{"compound": "(010) Be2ZnSe3 surface", "space_group": "Cc", "system": "ZnBeSe termination above Se", "method": "r2SCAN", "outward relaxation of surface Zn atoms relative to the slab center [angstrom]": -0.42, "outward relaxation of surface Be atoms relative to the slab center [angstrom]": -0.48, "outward relaxation of surface Se atoms relative to the slab center [angstrom]": 0.10}
{"compound": "La5Si3O13", "space_group": "P63/m", "system": "(10-11) surface, ending in half a plane of O over La, O, half a plane of O and LaSiO", "method": "r2SCAN", "outward relaxation of surface O atoms relative to the slab center [angstrom]": -0.18}
{"compound": "(10-12) Ga2Mo2C surface", "space_group": "P63/mmc", "system": "Mo termination above Ga", "method": "r2SCAN", "outward relaxation of surface Mo atoms relative to the slab center [angstrom]": -0.19}
{"compound": "(112) Sn2Zn2Ba surface", "space_group": "P4/nmm", "system": "ZnSn termination above Ba2Zn2Sn2", "method": "r2SCAN", "outward relaxation of surface Zn atoms relative to the slab center [angstrom]": -0.42, "outward relaxation of surface Sn atoms relative to the slab center [angstrom]": 0.19}
{"compound": "(211) Ni4YAs2 surface", "space_group": "P42/mnm", "system": "Ni termination above NiAs", "method": "r2SCAN", "outward relaxation of surface Ni atoms relative to the slab center [angstrom]": -0.30}
{"compound": "(101) GaCo4 surface", "space_group": "I4/m", "system": "half a plane of Ga termination above Co", "method": "r2SCAN", "outward relaxation of surface Ga atoms relative to the slab center [angstrom]": -0.08}
{"compound": "SrAu4Cd2", "space_group": "I4/mmm", "system": "(101) surface, ending in half a plane of Sr over Cd", "method": "r2SCAN", "outward relaxation of surface Sr atoms relative to the slab center [angstrom]": -0.35}
{"compound": "(110) cadmium polonide surface", "space_group": "F-43m", "system": "CdPo termination above CdPo", "method": "r2SCAN+rVV10", "outward relaxation of surface Cd atoms relative to the slab center [angstrom]": -0.65, "outward relaxation of surface Po atoms relative to the slab center [angstrom]": 0.26}
{"compound": "FePd2", "space_group": "I4/mmm", "system": "(103) surface, ending in FePd2 over FePd2", "method": "r2SCAN", "outward relaxation of surface Fe atoms relative to the slab center [angstrom]": -0.13}
{"compound": "LaNiGa2", "space_group": "Cmmm", "system": "(131) surface, ending in Ni over Ga", "method": "r2SCAN", "outward relaxation of surface Ni atoms relative to the slab center [angstrom]": -0.56}
{"compound": "(100) C30H28Co2N6O10 surface", "space_group": "P-1", "system": "H (out of CH2) termination above HO (out of C2H3O), O, H (out of CoHO), CoO (out of CoHO), CH, H, CHNO, CN, CH, C2H2 (out of C2H3O), C, C, CHNO, CH2, CH (out of CH2) and 2 C", "method": "r2SCAN+rVV10", "outward relaxation of surface H atoms relative to the slab center [angstrom]": -0.41}
{"compound": "(11-1) Zr5Te8 surface", "space_group": "C2/m", "system": "2 Te termination above Zr2Te2", "method": "r2SCAN+rVV10", "outward relaxation of surface Te atoms relative to the slab center [angstrom]": 0.14}
{"compound": "(100) yttrium(III) sulfide surface", "space_group": "Pnma", "system": "S termination above Y and S", "method": "r2SCAN", "outward relaxation of surface S atoms relative to the slab center [angstrom]": 0.08}
{"compound": "(101) Ca2Sr2P2O surface", "space_group": "I4/mmm", "system": "half a plane of CaO termination above Sr", "method": "r2SCAN", "outward relaxation of surface Ca atoms relative to the slab center [angstrom]": -0.05, "outward relaxation of surface O atoms relative to the slab center [angstrom]": -0.07}
{"compound": "(110) ZnMgSe2 surface", "space_group": "I-42d", "system": "ZnMgSe2 termination above ZnMgSe2", "method": "r2SCAN+rVV10", "outward relaxation of surface Se atoms relative to the slab center [angstrom]": 0.16, "outward relaxation of surface Mg atoms relative to the slab center [angstrom]": -0.40, "outward relaxation of surface Zn atoms relative to the slab center [angstrom]": -0.48}
{"compound": "(010) Bi6Al2Ca5 surface", "space_group": "Pbam", "system": "Ca termination above Bi", "method": "r2SCAN+rVV10", "outward relaxation of surface Ca atoms relative to the slab center [angstrom]": -0.44}
{"compound": "(110) L12 Co3Ti surface", "system": "half a plane of Co termination above TiCo", "method": "r2SCAN", "outward relaxation of surface Co atoms relative to the slab center [angstrom]": -0.27}
{"compound": "Th2Ag", "space_group": "I4/mcm", "system": "(211) surface, ending in Ag over Th", "method": "r2SCAN", "outward relaxation of surface Ag atoms relative to the slab center [angstrom]": 0.00}
{"compound": "Y2SiSe", "space_group": "I41/amd", "system": "(101) surface, ending in YSe over YSi", "method": "r2SCAN", "outward relaxation of surface Y atoms relative to the slab center [angstrom]": -0.20, "outward relaxation of surface Se atoms relative to the slab center [angstrom]": 0.10}
{"compound": "(110) RhMnSb surface", "space_group": "F-43m", "system": "RhMnSb termination above RhMnSb", "method": "r2SCAN", "outward relaxation of surface Mn atoms relative to the slab center [angstrom]": -0.08, "outward relaxation of surface Rh atoms relative to the slab center [angstrom]": -0.12, "outward relaxation of surface Sb atoms relative to the slab center [angstrom]": 0.04}
{"compound": "(010) C18H20CuN4O6 surface", "space_group": "P-1", "system": "H termination above O (out of COH), N, H, C, CH (out of COH), CH, C and C", "method": "r2SCAN+rVV10", "outward relaxation of surface H atoms relative to the slab center [angstrom]": 0.21}
{"compound": "(101) beta-Cu2BaS2 surface", "system": "S termination above Cu", "method": "r2SCAN", "outward relaxation of surface S atoms relative to the slab center [angstrom]": -0.06}
{"compound": "Pt5P2", "space_group": "C2/c", "system": "(100) surface, ending in P over Pt", "method": "r2SCAN", "outward relaxation of surface P atoms relative to the slab center [angstrom]": -0.06}
{"compound": "(0001) Sn2CdAs2 surface", "space_group": "R-3m", "system": "Sn termination above As", "method": "r2SCAN+rVV10", "outward relaxation of surface Sn atoms relative to the slab center [angstrom]": 0.05}